At the r²SCAN level, the Ni-decorated Σ9 [11̄0] (221) symmetrical tilt GB in CsCl-type NiAl (Ni on Al sites) (solute coverage of 1.35 nm⁻²) (remark: not checked against measurements; a lower structure may exist) shows a segregation energy relative to the equivalent site in bulk NiAl (negative if bound), most stable site of -0.28 eV.